{"formula": "rhombohedral AlTi4N5", "sg": "R-3m", "xc": "DFT (LDA)", "bulk modulus [GPa]": 309}
{"formula": "SrC3Br", "sg": "P21/m", "case": "spin-orbit: if heavy", "xc": "DFT (r2SCAN)", "line resistivity at 8 nm linewidth and 300 K (square cross-section, r2SCAN with any spin-orbit coupling correction) [micro-ohm cm]": 21.9}